Relaxed structures from a DFT study of these cases:
- C on O's site with added H near the interface of amorphous HfO2 on amorphous InGaZnO4
- C on O's site near the interface of amorphous HfO2 on amorphous InGaZnO4

They can include metastable forms and reference structures, such as a clean host or a free molecule. Learned potentials proposed many of the starting structures, and made any amorphous part.

A periodic cell (CGa20HHf40In20O159Zn20, charge +3), relaxed in r2SCAN:
261
Lattice="11 0 0 0 11 0 0 0 26.3517" pbc="T T T"
O 7.882 1.161 0.079
O 5.915 8.479 0.108
In 1.666 9.379 0.09
O 5.014 0.175 0.375
O 0.083 0.921 0.357
O 4.425 5.648 0.442
O 3.294 8.149 0.517
Ga 0.796 4.429 0.652
Zn 4.946 2.076 0.858
In 9.498 2.268 0.991
O 10.373 5.78 0.974
O 0.103 8.287 1.183
In 4.454 9.591 1.526
O 7.455 9.908 1.524
Zn 6.84 7.574 1.579
O 7.127 5.479 1.665
O 1.817 5.501 1.849
In 1.555 1.187 1.93
In 9.453 9.559 1.853
Zn 7.181 0.75 1.971
O 2.209 10.208 1.999
O 3.375 2.203 2.065
O 0.647 3.12 2.099
In 3.606 6.623 2.112
Ga 8.902 5.593 2.266
Ga 0.58 6.853 2.371
O 8.65 7.549 2.369
O 6.152 2.294 2.492
O 9.048 3.721 2.671
O 9.134 0.922 2.807
Zn 2.696 3.916 2.785
O 5.288 7.712 2.809
Zn 6.31 4.249 2.902
O 1.934 7.75 3.193
O 4.51 4.407 3.599
O 10.402 6.025 3.611
Ga 1.504 9.512 3.619
C 4.983 10.126 3.552
Zn 4.543 2.232 3.658
O 6.058 10.757 3.713
O 10.471 9.365 3.778
In 10.983 3.99 3.904
O 1.21 0.6 4.013
Zn 8.286 2.406 4.05
O 7.67 5.883 4.489
H 4.539 9.692 4.463
O 1.901 4.082 4.573
In 9.146 7.554 4.55
In 10.235 0.378 4.681
In 5.794 7.08 4.756
O 3.703 6.691 4.891
O 7.336 8.544 5.036
O 6.837 3.155 5.076
O 10.138 2.649 5.229
O 2.434 9.548 5.234
Ga 7.047 10.263 5.296
O 3.798 1.931 5.398
O 8.273 0.611 5.463
In 3.618 4.679 5.594
Ga 7.274 4.734 5.91
In 2.153 0.611 6.032
Ga 3.042 7.972 6.009
Zn 5.465 2.064 6.235
O 5.663 5.535 6.327
O 5.915 0.045 6.459
O 9.888 7.515 6.493
O 0.114 10.643 6.479
O 4.789 8.39 6.702
Zn 0.365 8.73 6.937
Ga 10.668 3.076 6.989
Ga 7.85 1.033 7.299
O 1.824 7.444 7.254
O 0.078 4.809 7.393
O 8.349 4.854 7.404
O 1.054 1.911 7.528
O 3.252 4.498 7.612
Ga 9.725 6.101 7.638
Ga 4.855 10.015 7.59
Zn 5.601 6.889 7.748
O 3.143 10.683 7.704
O 6.532 2.253 7.782
O 9.283 2.175 7.868
Zn 1.741 5.652 8.103
O 8.538 10.533 8.092
In 10.504 0.366 8.458
O 7.242 7.239 8.7
O 0.601 9.482 8.863
In 7.813 3.512 9.022
Zn 2.039 2.28 9.134
O 5.785 10.385 9.105
Ga 4.183 4.524 9.304
O 4.54 6.413 9.278
O 10.281 6.692 9.345
In 7.595 9.157 9.324
Ga 2.377 9.981 9.28
Zn 5.523 1.381 9.508
O 3.954 2.659 9.531
O 3.675 8.887 9.949
O 6.105 4.447 10.069
O 2.387 5.426 10.092
Ga 10.902 8.341 10.167
O 2.125 0.472 10.252
O 7.223 1.927 10.304
O 10.149 0.883 10.405
O 9.11 3.971 10.586
In 6.339 6.57 10.592
Ga 3.172 7.143 10.568
O 9.275 9.023 10.661
Ga 9.649 5.71 10.809
O 1.356 2.773 10.902
O 1.433 7.93 11.103
O 6.482 8.737 11.119
Ga 4.934 9.839 11.104
O 5.036 0.675 11.33
In 8.392 0.643 11.398
Zn 0.675 0.582 11.604
In 3.361 1.845 11.568
Ga 1.688 4.42 11.625
O 8.188 6.422 11.64
Zn 6.709 3.271 11.759
O 0.021 5.257 11.925
O 4.541 6.737 11.896
O 3.482 3.931 12.105
In 9.862 3.239 12.478
In 8.571 8.428 12.61
O 0.252 9.922 12.572
O 4.189 9.394 12.748
O 7.921 2.159 12.903
Ga 4.441 5.216 12.903
Ga 1.056 8.316 12.997
O 8.069 10.49 13.043
O 10.732 1.525 13.182
O 6.167 4.515 13.161
O 2.573 0.975 13.279
O 10.386 7.473 13.382
O 2.01 6.666 13.458
Zn 5.479 8.222 13.451
O 1.131 3.876 13.57
Zn 7.742 5.779 13.731
O 7.177 7.601 13.858
O 9.366 4.603 13.995
Zn 10.232 10.69 13.965
Hf 0.217 5.709 14.139
Zn 3.261 10.301 14.129
Hf 1.393 2.087 14.458
Hf 7.396 0.962 14.63
O 4.237 5.489 14.727
O 1.835 8.837 14.739
O 5.623 2.242 15.047
Hf 2.98 7.108 15.271
O 4.685 8.206 15.29
Hf 5.661 4.218 15.387
O 8.93 10.867 15.415
O 0.624 0.298 15.512
O 8.399 2.356 15.725
O 7.32 5.212 15.708
O 6.051 10.825 15.708
O 2.847 2.595 15.813
O 1.629 5.628 15.838
O 0.063 2.779 15.923
O 10.177 6.014 15.915
O 3.307 10.718 16.031
Hf 9.168 4.263 16.198
Hf 4.48 1.248 16.491
Hf 9.965 1.151 16.581
Hf 5.82 9.031 16.73
Hf 1.285 9.727 16.689
O 7.503 8.057 16.901
O 2.384 7.847 17.127
O 10.785 8.263 17.123
O 5.341 4.276 17.317
Hf 1.731 3.346 17.446
Hf 0.574 6.408 17.437
O 10.857 4.332 17.639
O 5.065 7.4 17.875
O 10.436 10.604 17.851
O 5.816 1.472 18.006
O 8.288 4.61 17.976
Hf 6.73 6.099 18.1
Hf 9.017 8.767 18.109
O 3.423 2.261 18.228
O 9.3 1.997 18.305
O 2.213 10.268 18.336
O 2.093 5.114 18.54
O 5.067 9.923 18.485
O 7.928 10.41 18.57
O 0.986 1.99 18.668
Hf 3.527 8.49 18.943
Hf 5.163 3.219 19.102
O 8.094 7.18 19.16
Hf 9.8 3.81 19.298
O 10.575 6.09 19.319
Hf 9.615 0.451 19.642
O 1.649 7.732 19.642
Hf 6.263 0.266 19.684
Hf 2.489 0.854 19.658
O 5.815 5.284 19.669
O 9.959 8.836 19.975
O 6.786 2.497 20.129
O 4.496 1.29 20.336
Hf 1.378 5.726 20.349
O 0.432 0.15 20.644
O 8.629 4.813 20.568
O 4.236 7.606 20.614
O 2.912 9.899 20.588
O 4.076 3.846 20.725
O 9.617 2.237 20.771
O 0.4 4.018 20.756
O 8.052 0.176 20.928
Hf 9.238 6.755 20.865
Hf 0.809 9.08 20.954
O 2.191 1.958 21.42
O 5.907 9.927 21.407
Hf 4.678 5.722 21.52
Hf 7.52 3.515 21.673
O 0.151 7.012 21.737
O 7.83 7.854 21.832
Hf 0.305 2.27 21.893
O 2.539 5.94 21.963
Hf 4.078 2.371 22.234
O 6.514 5.198 22.246
Hf 4.117 9.194 22.176
Hf 7.736 9.793 22.365
O 2.02 8.676 22.603
O 9.956 9.486 22.564
O 3.975 0.247 22.739
O 6.126 2.442 22.855
O 8.963 5.716 22.898
O 5.046 7.369 23.023
O 4.143 4.302 23.149
O 8.704 2.896 23.227
Hf 1.483 6.924 23.402
O 0.42 3.427 23.545
Hf 7.232 6.725 23.512
O 0.343 0.885 23.624
O 8.453 0.12 24.033
O 7.149 8.777 24.122
Hf 10.29 10.311 24.24
O 3.212 2.193 24.273
Hf 9.684 4.421 24.287
O 3.98 9.263 24.417
O 6.099 0.361 24.545
Hf 7.268 2.069 24.545
Hf 4.072 0.258 24.708
O 0.08 6.012 24.678
O 2.933 6.307 24.68
O 5.858 5.856 24.827
O 0.508 8.598 24.839
Hf 1.228 2.066 25.066
Hf 3.938 4.358 25.101
Hf 4.561 7.42 25.186
O 8.427 6.517 25.288
O 8.171 3.721 25.542
O 2.253 0.258 25.701
O 5.531 3.105 25.693
Hf 7.188 10.071 25.737
O 10.668 3.366 25.933
Hf 10.098 7.318 25.862
O 9.232 9.342 25.93
O 2.209 3.704 26.028
Zn 6.732 4.858 26.225

A periodic cell (CGa20HHf40In20O159Zn20, charge +1), relaxed in r2SCAN:
261
Lattice="11 0 0 0 11 0 0 0 26.3517" pbc="T T T"
O 7.86 1.08 0.034
O 0.032 0.914 0.134
O 5.983 8.398 0.061
In 1.777 9.306 0.133
O 5.074 0.032 0.321
Ga 0.786 4.42 0.643
O 3.42 8.108 0.584
O 4.431 5.231 0.671
Zn 4.947 1.89 0.928
In 9.458 2.251 0.921
O 10.332 5.774 0.986
O 0.121 8.262 1.18
O 7.466 9.824 1.495
O 7.182 5.6 1.619
Zn 6.931 7.672 1.63
In 4.607 9.537 1.73
In 1.452 1.144 1.829
O 1.788 5.484 1.813
In 9.513 9.601 1.881
Zn 7.236 0.686 2.031
O 0.581 3.055 2.028
Zn 5.661 4.389 1.99
O 2.046 10.187 2.028
O 3.322 2.155 2.053
O 6.363 2.526 2.149
In 3.583 6.558 2.248
Ga 8.854 5.619 2.437
Ga 0.561 6.818 2.385
O 8.721 7.599 2.454
O 9.339 0.714 2.569
O 9.064 3.705 2.642
Zn 2.776 3.863 2.78
O 5.32 7.624 2.758
O 1.923 7.723 3.209
O 4.44 4.778 3.448
O 6.225 0.087 3.648
Zn 7.564 2.965 3.588
C 4.828 10.652 3.56
O 10.415 5.998 3.65
Ga 1.461 9.481 3.681
Zn 3.806 1.292 3.768
In 10.972 3.93 3.87
O 10.497 9.38 3.856
O 1.268 0.682 4.04
H 4.622 9.947 4.376
O 1.897 4.143 4.489
O 7.793 5.858 4.476
In 10.208 0.529 4.626
In 9.163 7.634 4.604
In 5.799 7.019 4.681
O 3.695 6.723 4.995
O 7.275 8.524 5.048
Ga 6.986 10.292 5.097
O 10.279 2.644 5.287
O 6.894 3.093 5.301
O 2.268 9.515 5.357
O 8.34 0.459 5.496
O 3.644 2.144 5.532
In 3.632 4.631 5.534
Ga 7.329 4.756 5.915
In 2.053 0.665 6.127
Ga 3.046 7.995 6.097
Zn 5.424 2.064 6.169
O 5.715 5.566 6.294
O 5.956 0.072 6.425
O 9.926 7.574 6.534
O 0.072 10.746 6.506
O 4.762 8.445 6.773
Zn 0.411 8.831 6.9
Ga 10.662 3.112 7.025
Ga 7.798 1.026 7.201
O 0.098 4.839 7.449
O 8.369 4.911 7.436
O 1.827 7.505 7.373
O 3.294 4.549 7.593
Ga 9.758 6.141 7.65
Ga 4.872 10.092 7.558
O 1.016 1.953 7.658
Zn 5.596 6.922 7.711
O 3.152 10.754 7.734
O 6.468 2.217 7.817
O 9.231 2.214 7.845
Zn 1.778 5.678 8.081
O 8.488 10.648 8.232
In 10.45 0.432 8.48
O 7.229 7.266 8.701
O 0.594 9.561 8.894
In 7.8 3.494 8.983
O 5.744 10.39 9.129
Zn 2.041 2.304 9.21
Ga 4.204 4.546 9.275
O 4.541 6.446 9.271
In 7.574 9.178 9.316
Ga 2.383 10.02 9.286
O 10.263 6.728 9.373
Zn 5.526 1.399 9.496
O 3.944 2.695 9.582
O 6.106 4.473 10.049
O 3.646 8.906 9.992
O 2.41 5.421 10.121
Ga 10.9 8.375 10.154
O 2.172 0.486 10.316
O 7.208 1.966 10.34
O 10.147 0.958 10.454
O 9.075 3.987 10.592
In 6.34 6.584 10.566
Ga 3.17 7.152 10.555
O 9.272 9.059 10.674
Ga 9.645 5.717 10.81
O 1.34 2.777 10.981
O 1.41 7.915 11.11
O 6.487 8.749 11.136
Ga 4.933 9.856 11.095
In 8.364 0.634 11.376
O 5.071 0.687 11.353
Zn 0.684 0.599 11.611
In 3.4 1.853 11.605
Ga 1.708 4.437 11.649
O 8.183 6.43 11.649
Zn 6.747 3.296 11.755
O 0.016 5.248 11.933
O 4.55 6.747 11.9
O 3.481 3.924 12.175
In 9.888 3.223 12.439
In 8.557 8.431 12.598
O 0.284 9.938 12.588
O 4.205 9.407 12.758
O 7.947 2.154 12.919
Ga 4.465 5.226 12.898
Ga 1.055 8.313 12.99
O 8.085 10.496 13.048
O 10.754 1.535 13.221
O 6.185 4.515 13.165
O 2.619 0.991 13.326
O 10.382 7.481 13.391
Zn 5.487 8.219 13.44
O 2.01 6.666 13.465
O 1.143 3.897 13.603
Zn 7.76 5.78 13.721
O 7.183 7.602 13.874
O 9.377 4.587 13.993
Zn 10.235 10.696 13.957
Hf 0.211 5.712 14.141
Zn 3.272 10.296 14.14
Hf 1.405 2.102 14.46
Hf 7.417 0.961 14.623
O 4.253 5.495 14.73
O 1.839 8.831 14.751
O 5.641 2.239 15.042
Hf 2.983 7.1 15.272
O 4.687 8.202 15.293
Hf 5.671 4.214 15.383
O 8.95 10.864 15.416
O 0.647 0.296 15.533
O 8.417 2.346 15.736
O 7.33 5.202 15.705
O 6.067 10.816 15.707
O 2.863 2.603 15.828
O 1.635 5.624 15.848
O 0.081 2.776 15.94
O 10.183 6.008 15.925
O 3.33 10.706 16.047
Hf 9.178 4.254 16.194
Hf 4.493 1.246 16.484
Hf 9.986 1.143 16.586
Hf 5.821 9.025 16.732
Hf 1.289 9.713 16.692
O 7.507 8.054 16.911
O 2.391 7.83 17.137
O 10.791 8.248 17.138
O 5.353 4.252 17.316
Hf 1.737 3.336 17.455
Hf 0.587 6.395 17.453
O 10.864 4.326 17.649
O 5.07 7.378 17.875
O 10.436 10.586 17.855
O 5.815 1.447 18.004
O 8.293 4.6 17.972
Hf 6.733 6.084 18.112
Hf 9.021 8.746 18.125
O 3.43 2.253 18.235
O 9.309 1.985 18.308
O 2.222 10.241 18.337
O 5.077 9.893 18.5
O 0.994 1.955 18.648
O 2.096 5.109 18.554
O 7.935 10.393 18.581
Hf 3.527 8.466 18.953
Hf 5.171 3.196 19.105
O 8.098 7.16 19.169
Hf 9.799 3.801 19.303
O 10.578 6.077 19.333
Hf 9.615 0.437 19.64
Hf 2.505 0.832 19.645
Hf 6.27 0.243 19.702
O 5.824 5.258 19.675
O 1.645 7.72 19.659
O 9.961 8.815 19.991
O 6.801 2.469 20.109
O 4.506 1.268 20.329
Hf 1.38 5.716 20.376
O 0.428 0.132 20.643
O 8.622 4.794 20.568
O 4.23 7.573 20.614
O 2.916 9.886 20.594
O 4.079 3.831 20.726
O 0.41 3.995 20.735
O 9.616 2.223 20.772
O 8.065 0.162 20.936
Hf 9.252 6.732 20.886
Hf 0.799 9.061 20.994
O 2.199 1.945 21.378
O 5.927 9.91 21.407
Hf 4.668 5.693 21.539
Hf 7.51 3.486 21.674
O 0.169 6.983 21.759
O 7.845 7.845 21.829
Hf 0.316 2.223 21.87
O 2.544 5.905 21.997
Hf 4.07 2.356 22.242
Hf 4.126 9.208 22.178
O 6.508 5.176 22.257
Hf 7.771 9.793 22.396
O 2.041 8.641 22.609
O 10.016 9.449 22.595
O 3.981 0.233 22.739
O 6.108 2.403 22.806
O 8.961 5.707 22.879
O 5.056 7.359 23.018
O 8.655 2.885 23.236
O 4.161 4.285 23.173
O 0.385 3.404 23.501
Hf 7.221 6.72 23.483
Hf 1.523 6.899 23.46
O 0.387 0.851 23.565
O 8.505 0.069 24.015
O 7.149 8.736 24.1
O 3.163 2.153 24.206
Hf 9.688 4.388 24.263
Hf 10.336 10.3 24.288
O 6.132 0.267 24.447
O 3.977 9.275 24.398
Hf 7.191 2.036 24.568
Hf 4.101 0.29 24.732
O 0.081 5.994 24.663
O 2.974 6.313 24.774
O 5.827 5.844 24.885
O 0.578 8.563 24.879
Hf 1.208 2.052 25.034
Hf 3.996 4.279 25.156
Hf 4.592 7.495 25.165
O 8.442 6.473 25.253
O 5.434 2.828 25.583
O 8.167 3.666 25.555
Hf 7.192 10.034 25.745
O 2.302 0.252 25.761
O 10.657 3.386 25.896
Hf 10.128 7.302 25.891
O 9.247 9.282 25.906
O 2.189 3.682 25.974
Zn 7.112 5.154 26.127

A periodic cell (CGa20HHf40In20O159Zn20, charge +2, net moment 1 μB), relaxed in r2SCAN:
261
Lattice="11 0 0 0 11 0 0 0 26.3517" pbc="T T T"
O 7.819 1.081 0.13
O 6.094 8.346 0.109
O 4.555 5.49 0.337
In 1.801 9.27 0.255
O 5.072 0.022 0.49
O 3.502 8.135 0.588
Ga 0.873 4.342 0.682
Zn 5.084 1.961 0.921
In 9.481 2.265 0.858
O 10.425 5.643 0.987
O 0.306 7.994 1.197
In 1.633 1.151 1.637
Zn 7.021 7.432 1.573
O 7.521 9.834 1.612
O 7.17 5.369 1.743
In 4.928 9.411 1.759
In 9.638 9.646 1.846
O 0.712 10.362 1.822
O 1.908 5.275 1.941
O 0.579 2.904 1.978
Zn 7.241 0.673 2.065
O 3.455 2.013 2.143
In 3.862 6.293 2.052
Ga 8.975 5.552 2.3
O 8.806 7.502 2.317
Ga 0.706 6.66 2.379
O 6.196 2.227 2.59
O 9.222 0.908 2.665
O 9.118 3.697 2.71
O 5.418 7.584 2.768
Zn 2.881 3.647 2.987
Zn 6.26 4.17 3.042
O 2.349 7.514 2.977
C 2.721 8.78 3.217
O 4.467 4.748 3.498
O 5.469 10.654 3.489
Zn 4.58 1.375 3.65
O 10.526 6 3.666
In 0.043 3.9 3.823
H 3.642 8.833 3.8
Ga 1.237 9.848 3.757
O 10.35 9.387 3.928
Zn 8.19 2.488 4.011
O 1.224 0.698 4.11
O 7.706 6.027 4.533
In 9.114 7.656 4.545
O 1.921 4.002 4.619
In 10.105 0.51 4.669
In 5.754 7.222 4.805
Ga 6.683 10.4 4.843
O 6.755 3.367 5.017
O 7.264 8.703 4.956
O 3.636 6.831 5.098
O 8.047 0.719 5.195
O 10.11 2.698 5.218
O 3.753 1.902 5.332
In 3.599 4.808 5.597
O 1.915 9.443 5.629
Ga 7.287 4.882 5.921
In 2.035 0.726 6.13
Zn 5.365 2.26 6.187
O 5.655 5.65 6.327
Ga 2.958 8.035 6.278
O 5.916 0.154 6.355
O 9.917 7.588 6.48
O 10.901 10.87 6.498
O 4.742 8.531 6.747
Zn 0.358 8.877 6.865
Ga 10.601 3.118 6.984
Ga 7.675 0.995 7.106
O 0.073 4.831 7.408
O 8.363 4.934 7.406
Ga 4.857 10.19 7.53
O 1.001 2.011 7.604
O 3.272 4.496 7.611
Ga 9.768 6.167 7.607
O 1.807 7.46 7.563
O 6.462 2.319 7.715
O 3.137 10.828 7.733
O 9.16 2.204 7.762
Zn 5.553 7.003 7.751
O 8.438 10.614 8.041
Zn 1.733 5.619 8.169
In 10.355 0.457 8.469
O 7.203 7.304 8.688
O 0.565 9.615 8.835
In 7.795 3.518 8.954
O 5.763 10.477 9.069
Zn 2.006 2.323 9.196
Ga 4.197 4.56 9.302
O 4.505 6.468 9.262
O 10.259 6.732 9.339
In 7.556 9.225 9.278
Ga 2.356 10.049 9.274
Zn 5.483 1.437 9.495
O 3.926 2.701 9.574
O 6.093 4.508 10.027
O 3.648 8.952 9.965
O 2.405 5.421 10.135
Ga 10.892 8.393 10.087
O 2.131 0.512 10.303
O 7.173 1.996 10.285
O 10.076 0.988 10.428
Ga 3.15 7.185 10.531
O 9.047 4.011 10.574
In 6.329 6.626 10.568
O 9.265 9.089 10.609
Ga 9.634 5.739 10.791
O 1.324 2.799 10.968
O 1.402 7.964 11.062
O 6.472 8.801 11.093
Ga 4.907 9.875 11.114
O 5.053 0.7 11.346
In 8.296 0.68 11.381
Zn 0.633 0.639 11.583
In 3.376 1.866 11.603
O 8.181 6.475 11.622
Zn 6.745 3.359 11.727
Ga 1.704 4.447 11.669
O 0 5.261 11.915
O 4.538 6.776 11.873
O 3.494 3.942 12.157
In 9.87 3.258 12.438
In 8.579 8.477 12.566
O 0.257 9.967 12.559
O 4.194 9.419 12.771
O 7.925 2.2 12.893
Ga 4.46 5.261 12.888
Ga 1.055 8.353 12.962
O 8.049 10.526 13.034
O 6.189 4.567 13.15
O 10.757 1.574 13.206
O 2.617 1.018 13.332
O 2.009 6.712 13.431
O 10.385 7.514 13.362
Zn 5.505 8.271 13.468
O 1.157 3.936 13.593
Zn 7.763 5.824 13.725
O 7.205 7.65 13.847
O 9.377 4.624 13.985
Zn 10.265 10.73 13.965
Hf 0.213 5.754 14.126
Zn 3.273 10.333 14.153
Hf 1.413 2.139 14.466
Hf 7.416 0.99 14.622
O 4.255 5.535 14.717
O 1.839 8.873 14.736
O 5.65 2.274 15.046
Hf 2.988 7.15 15.252
O 4.705 8.238 15.306
Hf 5.673 4.253 15.38
O 8.958 10.893 15.397
O 0.658 0.327 15.523
O 8.424 2.374 15.726
O 7.338 5.237 15.701
O 6.083 10.85 15.716
O 2.869 2.63 15.838
O 1.641 5.679 15.814
O 0.082 2.802 15.935
O 10.191 6.038 15.913
O 3.344 10.744 16.058
Hf 9.192 4.281 16.187
Hf 4.52 1.277 16.5
Hf 9.992 1.167 16.577
Hf 5.843 9.054 16.749
Hf 1.309 9.748 16.701
O 7.529 8.081 16.918
O 2.408 7.864 17.128
O 10.811 8.277 17.133
O 5.374 4.275 17.314
Hf 0.605 6.425 17.43
Hf 1.765 3.357 17.472
O 10.892 4.357 17.64
O 10.469 10.617 17.843
O 5.095 7.409 17.881
O 5.85 1.464 18.021
O 8.316 4.625 17.965
Hf 6.763 6.12 18.102
Hf 9.051 8.771 18.134
O 9.336 2.009 18.309
O 3.47 2.275 18.251
O 2.253 10.262 18.348
O 2.129 5.149 18.535
O 5.11 9.917 18.52
O 7.971 10.42 18.587
O 1.028 1.987 18.667
Hf 3.556 8.494 18.97
Hf 5.226 3.216 19.108
O 8.13 7.186 19.171
Hf 9.826 3.823 19.292
O 10.61 6.12 19.321
Hf 9.653 0.458 19.64
Hf 6.312 0.251 19.731
Hf 2.551 0.845 19.654
O 5.854 5.296 19.665
O 1.681 7.766 19.679
O 9.996 8.873 20
O 6.837 2.486 20.145
O 4.552 1.256 20.358
Hf 1.416 5.759 20.352
O 0.483 0.177 20.619
O 8.654 4.809 20.562
O 4.28 7.596 20.629
O 2.968 9.91 20.614
O 4.165 3.823 20.74
O 0.453 4.027 20.699
O 9.64 2.253 20.785
O 8.115 0.181 20.95
Hf 9.287 6.745 20.878
Hf 0.832 9.114 21.02
O 2.271 1.981 21.377
O 5.987 9.929 21.45
Hf 4.732 5.703 21.523
Hf 7.571 3.503 21.699
Hf 0.375 2.257 21.823
O 0.201 7.024 21.757
O 7.903 7.863 21.835
O 2.586 5.918 21.973
O 6.567 5.192 22.247
Hf 4.195 9.201 22.201
Hf 4.14 2.312 22.251
Hf 7.898 9.795 22.406
O 2.086 8.671 22.626
O 10.046 9.558 22.636
O 4.012 0.213 22.813
O 6.179 2.384 22.866
O 9.027 5.721 22.863
O 5.112 7.368 23.047
O 4.199 4.259 23.144
O 8.689 2.955 23.312
O 0.561 0.827 23.44
Hf 1.56 6.924 23.417
O 0.401 3.432 23.478
Hf 7.316 6.725 23.519
O 8.502 0.133 24.095
O 7.281 8.757 24.146
O 3.249 2.14 24.265
Hf 9.657 4.49 24.364
Hf 10.407 10.435 24.389
O 4.015 9.232 24.468
O 6.1 0.301 24.612
Hf 7.286 2.008 24.584
O 0.15 6.037 24.669
O 3.001 6.263 24.7
Hf 4.097 0.21 24.811
O 5.992 5.84 24.819
Hf 1.16 2.131 24.91
O 0.598 8.664 24.938
Hf 3.968 4.243 25.081
Hf 4.639 7.372 25.192
O 8.569 6.343 25.278
O 5.552 2.991 25.707
O 8.217 3.608 25.691
Hf 7.256 10.024 25.796
O 10.732 3.431 25.878
Hf 10.199 7.302 25.913
O 10.816 0.919 25.977
O 2.265 3.605 26.038
O 9.301 9.289 26.012
O 2.362 0.315 26.054
Zn 6.745 4.801 26.277
